Computed values

orthorhombic SiAsH (Pna2$_1$) | r2SCAN meta-GGA | net magnetic moment μ 0.00 μ_B/atom
monoclinic (HClO)(IClO) (P2$_1$) | r2SCAN+D4 | net magnetic moment μ 0.00 μ_B/atom